Q: What does PBEsol give for ordered Ge0.375Si0.625 [#38]?
A: The calculated band gap is 0.4 eV.

Task: estimate the rSCAN result for TiO2(001) [#62] (film 13.5 angstroms in thickness) (remark: doubtful: it includes the strain energy of another functional's geometry).
Answer: surface energy γ 0.8 J/m²
When TiO2 (rutile, P42/mnm) is measured, the mean surface energy is 2.2 J/m² (surface enthalpy).

Task: estimate the SCAN result for a neutral Ni-on-Si antisite (Ni_Si) (next to 1 Ni, 3 Pt and 5 Ti) in Ti2PtNiSi2 [#31] (24-site supercell).
Answer: density of electronic states g(E) within roughly 0.4 eV on either side of the Fermi level 0.580 states/eV per atom

Q: What does PET-OMat-S (machine-learned potential) give for monoclinic HfO2(010) (film 5.1 angstroms in thickness)?
A: The surface energy γ is 2.4 J/m².